DFT results

| crystal | symmetry | theory | result |
|---|---|---|---|
| intermetallic PtAgZn₂ | P4/mmm, no. 123 | r2SCAN | average Bader charge of Pt -0.73 e; average Bader charge of Ag -0.22 e; average Bader charge of Zn 0.47 e |
| Cs₂MnGeBr₆ | Fm3̄m, no. 225 | r2SCAN+U+rVV10 | average Bader charge of Cs 0.86 e; average Bader charge of Mn 1.35 e; average Bader charge of Ge 1.04 e; average Bader charge of Br -0.68 e |
| LiRuF4 | P21/c | r2SCAN | average Bader charge of Li 0.92 e; average Bader charge of Ru 1.82 e; average Bader charge of F -0.69 e |
| Ni8Rh6Pt | P-1 | r2SCAN | average Bader charge of Ni 0.19 e; average Bader charge of Rh -0.16 e; average Bader charge of Pt -0.50 e |
| intermetallic Ce₄Co₂Sn₅ | C2/m, no. 12 | r2SCAN | average Bader charge of Ce 1.33 e; average Bader charge of Co -0.51 e; average Bader charge of Sn -0.86 e |
| TiCrCu4Al2 | P4/mmm | r2SCAN | average Bader charge of Ti 1.34 e; average Bader charge of Cr 0.68 e; average Bader charge of Cu -1.14 e; average Bader charge of Al 1.28 e |
| La₆CrGe₂Se₁₄ | P1, no. 1 | r2SCAN+rVV10 | average Bader charge of La 1.86 e; average Bader charge of Cr 1.09 e; average Bader charge of Ge 1.04 e; average Bader charge of Se -1.02 e |
| Ti₃Nb₃GeSi₂ | P6̄2m, no. 189 | r2SCAN | average Bader charge of Ti 1.15 e; average Bader charge of Nb 0.56 e; average Bader charge of Ge -1.83 e; average Bader charge of Si -1.66 e |
| SrPd4Pt2 | I4/mmm | r2SCAN | average Bader charge of Sr 1.39 e; average Bader charge of Pd -0.17 e; average Bader charge of Pt -0.35 e |
| Ni3SnSe2S2 | C2 | r2SCAN | average Bader charge of Ni 0.53 e; average Bader charge of Sn 1.25 e; average Bader charge of Se -0.59 e; average Bader charge of S -0.82 e |
| CsB₃O₅ | P2₁2₁2₁, no. 19 | r2SCAN | average Bader charge of Cs 0.91 e; average Bader charge of B 2.43 e; average Bader charge of O -1.64 e |
| Rb₂Al₂P₂O | C2/m, no. 12 | r2SCAN | average Bader charge of Rb 0.78 e; average Bader charge of Al 2.29 e; average Bader charge of P -2.21 e; average Bader charge of O -1.73 e |
| Y3AsSe2 | Immm | r2SCAN | average Bader charge of Y 1.74 e; average Bader charge of As -2.04 e; average Bader charge of Se -1.59 e |
| intermetallic La₂NiGa₁₀ | I4/mmm, no. 139 | r2SCAN | average Bader charge of La 1.45 e; average Bader charge of Ni -0.55 e; average Bader charge of Ga -0.24 e |
| PdBiSb | F-43m | r2SCAN+rVV10 | average Bader charge of Pd -0.49 e; average Bader charge of Bi 0.46 e; average Bader charge of Sb 0.03 e |
| intermetallic MgHfNiPt | F4̄3m, no. 216 | r2SCAN | average Bader charge of Mg 1.60 e; average Bader charge of Hf 1.69 e; average Bader charge of Ni -0.95 e; average Bader charge of Pt -2.34 e |
| Fe₂RhSe₄ (iron rhodium selenide) | C2/m, no. 12 | r2SCAN+rVV10 | average Bader charge of Fe 0.83 e; average Bader charge of Rh 0.26 e; average Bader charge of Se -0.48 e |
| Sc₆CO₂N₂ | C2/m, no. 12 | r2SCAN | average Bader charge of Sc 1.65 e; average Bader charge of C -2.25 e; average Bader charge of O -1.54 e; average Bader charge of N -1.97 e |
| cubic perovskite CsHgF₃ | - | r2SCAN | average Bader charge of Cs 0.92 e; average Bader charge of Hg 1.32 e; average Bader charge of F -0.75 e |
| Rb₂PdRh₂S₄ (rubidium palladium rhodium sulfide) | Fmmm, no. 69 | r2SCAN | average Bader charge of Rb 0.83 e; average Bader charge of Pd 0.25 e; average Bader charge of Rh 0.33 e; average Bader charge of S -0.64 e |
| TaV₂B₄ (tantalum vanadium boride) | Immm, no. 71 | r2SCAN | average Bader charge of Ta 1.58 e; average Bader charge of V 1.11 e; average Bader charge of B -0.95 e |
| intermetallic Pd₂CuAl | Fm3̄m, no. 225 | r2SCAN | average Bader charge of Pd -1.02 e; average Bader charge of Cu 0.18 e; average Bader charge of Al 1.86 e |
| Na₂PbHgCl₆ (sodium lead mercury chloride) | R3, no. 146 | r2SCAN+rVV10 | average Bader charge of Na 0.88 e; average Bader charge of Pb 1.34 e; average Bader charge of Hg 0.98 e; average Bader charge of Cl -0.68 e |
| SnVO2 | C2/m | r2SCAN+U | average Bader charge of Sn 0.69 e; average Bader charge of V 1.93 e; average Bader charge of O -1.31 e |
| Mg2NiAu | P4/mmm | r2SCAN | average Bader charge of Mg 1.59 e; average Bader charge of Ni -1.60 e; average Bader charge of Au -1.57 e |
| CaLa2FeO6 | C2/m | r2SCAN+U | average Bader charge of Ca 1.53 e; average Bader charge of La 2.13 e; average Bader charge of Fe 1.97 e; average Bader charge of O -1.29 e |
| SbAs₂P | Pm, no. 6 | r2SCAN+rVV10 | average Bader charge of Sb 0.61 e; average Bader charge of As -0.06 e; average Bader charge of P -0.48 e |
| C₇H₇ClN₄O | P1̄, no. 2 | r2SCAN+rVV10 | average Bader charge of C 0.38 e; average Bader charge of H 0.07 e; average Bader charge of O -1.14 e; average Bader charge of N -0.45 e; average Bader charge of Cl -0.21 e |
| Y₄NiSe₂S | P2/m, no. 10 | r2SCAN | average Bader charge of Y 1.70 e; average Bader charge of Ni -2.16 e; average Bader charge of Se -1.51 e; average Bader charge of S -1.64 e |
| Ba₅Y₈Mn₄O₂₁ (barium yttrium manganese oxide) | I4/m, no. 87 | r2SCAN+U | average Bader charge of Ba 1.52 e; average Bader charge of Y 2.18 e; average Bader charge of Mn 1.41 e; average Bader charge of O -1.46 e |
| double perovskite Sr₂YbNbO₆ | - | r2SCAN | average Bader charge of Sr 1.62 e; average Bader charge of Yb 2.13 e; average Bader charge of Nb 2.86 e; average Bader charge of O -1.37 e |
| ScAlWO6 | P-31c | r2SCAN | average Bader charge of Sc 2.21 e; average Bader charge of Al 2.59 e; average Bader charge of W 3.17 e; average Bader charge of O -1.33 e |